{"compound": "monoclinic hafnium dioxide", "space_group": "P21/c, no. 14", "system": "Br replacing O, 4e Wyckoff site with mixed coordination by hafnium (3) and oxygen (1), ⟨d⟩ = 2.19 Å over all neighbours", "method": "r2SCAN meta-GGA", "Bader charge of the Br atom (defect charge +3) [e]": 0.18}